Task: estimate the DFT (r2SCAN) result for As substituting for Si at the Σ19 (331)[1-10] symmetric tilt grain boundary in diamond-cubic Si (substituting on the most open Si site, charge +1, one solute atom per 0.97 nm²) (remark: not checked against measurements; no finite-size charge correction).
Answer: E_seg relative to a substitutional site in bulk Si (negative if bound) 0.05 eV